Compound & Symmetry & Case & Functional & Remark & Result \\
\hline
STe$_5$Zr$_4$ & C2/m, no. 12 & +1.5% isotropic strain within the (010) plane & DFT (PBEsol) & - & cell volume per atom 25.9 Å³/atom \\
AsAt$_3$P$_2$Sr$_6$ & C2/m, no. 12 & ε = +2% along [100], all other strain components zero & DFT (PBEsol) & - & strain energy per atom 2.439 meV atom⁻¹; applied uniaxial stress (σ > 0 for tension) 1.152 GPa \\
Zn2MnPN4 & Amm2 & - & DFT-LDA & doubtful: it includes the strain energy of another functional's geometry & E$_{form}$ -0.54 eV per atom \\
Cr$_3$ScTi$_2$ & P4/mmm, no. 123 & +1.2% isotropic strain within the (001) plane & SevenNet-l3i5 (machine-learned potential) & - & cell volume per atom 15.2 Å³/atom \\